First-principles data

Cs₂NaBi in P6₃/mmc was studied in HSEsol, where its calculated band gap equals 0.61 eV.